[DFT (PBEsol)] BaCu2HfSe4 (I222), (001) facet, 8.5-Å-thick slab: E_vac − E_CBM = 3.63 eV
[PET-OMAD-S (machine-learned potential)] potassium metathioborate (KBS2) (R-3c): E_f = -0.88 eV per atom
[SCAN+rVV10] Fe2PtPdSiGe (P4mm): magnetic moment per atom = 0.71 μ_B/atom
[SevenNet-0 (machine-learned potential)] CaMgNi3O8 (Cm): volume per atom = 10.8 A^3/atom
[PBEsol+U] Ni4ZnO5, (001) slab, ≈7-Å-thick layer, film plane {110} in the underlying cubic frame, outermost Ni exchanged for Co: magnetic moment per atom = 0.99 μ_B/atom
[r2SCAN meta-GGA] Zr6BiSb (Pm-3), neutral Sb vacancy, 32-atom cell: mean outward displacement of first-shell atoms from the defect site = 0.057 angstrom, largest host-atom relaxation distance = 0.076 angstrom
[MACE-MPA-0 (machine-learned potential)] In2GaN3 (Cc), neutral N vacancy (site 2 of 3), 36-atom cell, from the pure elements: energy of formation = 1.55 eV
[DFT (PBEsol)] La2Rh2Ga (Cmce), (110) facet, 5.1-Å-thick slab: electron work function = 3.24 eV
[HSE12] MgSc2Hf (R-3m), (10-10) facet, 5.5-Å-thick slab: electron work function = 3.46 eV
[DFT-LDA] Zr3GeO8 (I-42m), neutral interstitial Li, 24-atom supercell (remark: doubtful: the moment doesn't fit the electron count, so bands are partly filled on this k-mesh): total magnetic moment per cell = 0.767 μ_B, highest spin moment of any atom = 0.183 μ_B
[DFT (PBEsol)] K4Ag2Au2Se3S (Imm2): transverse sound velocity vt of the polycrystalline aggregate = 1.705 km/s, θD from the mean sound velocity = 191.2 K
[HSE12s] MoRu2, (0001) slab, ca. 13 Å thick, outermost ruthenium exchanged for iron: mean density of states in a window of roughly ±0.2 eV centred on EF = 0.586 states/eV per atom, degree of spin polarisation around EF = -4.83 %, highest spin moment of any atom = 3.493 μ_B
[r2SCAN meta-GGA] Zn4P6N12S (I-43m), As at the P position, 1 of 12 replaced: unit-cell parameter a = 8.209 angstrom, average bond length at the dopant site (4 nearest neighbors) = 1.759 angstrom, ΔV_atom/V_atom = 1.208 %
[rVV10] CoSeBr (Pmmn) (remark: without LO-TO splitting): maximum zone-center phonon frequency (no LO-TO splitting) = 275 cm⁻¹
[r²SCAN+SOC] TiPt3Se8 (P-3m1), neutral Se monovacancy (site 3 of 4), 36-atom supercell, elemental reference states (remark: doubtful: it includes the strain energy of another functional's geometry): energy of formation = 2.14 eV
[PET-OMat-S+D3(BJ) (machine-learned potential)] MgGeSbAs (I212121): volume per atom = 27.6 A^3/atom
[HSE06 hybrid DFT] cesium nickel bromide (CsNiBr3) (P6_3/mmc), (11-20) facet, 7.4-Å-thick slab: magnetic moment per atom = 0.40 μ_B/atom
[GW (G0W0@PBEsol)] Mg2Al2Se5 (P-3m1): calculated direct gap Eg,dir = 2.523 eV
[r2SCAN meta-GGA] TiMo2Mn (F-43m), Fe at the Mn position, 1 of 8 replaced: mean density of states in a window of roughly ±0.4 eV centred on EF = 0.677 states/eV per atom
[rev-vdW-DF2] Mg4Rh5Zn (P4/mmm) (remark: doubtful: it includes the strain energy of another functional's geometry): E_f = -0.33 eV per atom
[DFT-LDA] Sc2As (P-62m): mean density of states in a window of roughly ±0.2 eV centred on EF = 1.266 states/eV per atom
[r2SCAN meta-GGA] BaAg4As2 (P42/mnm), (001) surface, 6.4 Å film: electron work function = 3.95 eV
[DFT (PBEsol)] TbPdIn (P-62m), (10-10) facet, 6.6-Å-thick slab (remark: doubtful: the average over energy may be far from the value at the Fermi level itself, and can even change the other way): mean density of states in a window of roughly ±0.2 eV centred on EF = 2.920 states/eV per atom
[r2SCAN meta-GGA] Rh6In3B2Sn2 (P-62m), neutral Sn-on-In antisite defect, 26-atom supercell: mean outward displacement of first-shell atoms from the defect site = -0.018 angstrom, largest host-atom relaxation distance = 0.035 angstrom
[PET-MAD-S 1.6 (machine-learned potential)] TiAg3Zn12 (P4/mmm), Au at the Ag position (site 1 of 2), 1 of 6 replaced: substitution energy = -0.46 eV
[optPBE-vdW] LaCoPoO6 (P312), (11-20) surface, 10.4 Å film: magnetic moment per atom = 0.11 μ_B/atom
[PBEsol+DMFT] RuCo2Al, (110) slab, thickness: approx. 8 Å: largest persistent d-electron local moment in the paramagnet = 1.013 μ_B, largest unscreened (instantaneous) d-shell local moment = 1.620 μ_B, ratio of the quasiparticle effective mass to the band mass = 2.606
[r2SCAN meta-GGA] α-TeVO4 (P21/c), (001) surface, 12.1 Å film: magnetic moment per atom = 0.17 μ_B/atom
[HSE06 hybrid DFT] CuB2C8N8, neutral C vacancy (site 1 of 3) in a sheet, 19-atom cell, from the pure elements: energy of formation = 2.23 eV
[HSE06 hybrid DFT] Rb2PoCl6 (I4/m), (101) facet, 11.9-Å-thick slab: E_vac − E_CBM = 3.06 eV
[SevenNet-0 (machine-learned potential)] RbCoBiCl6 (P312), (11-20) facet, 10.0-Å-thick slab: surface energy γ = 0.13 J/m^2
[r²SCAN+SOC] LaIrAl (Pnma), neutral Al vacancy, 24-atom cell, from the pure elements (remark: doubtful: it includes the strain energy of another functional's geometry): energy of formation = 2.18 eV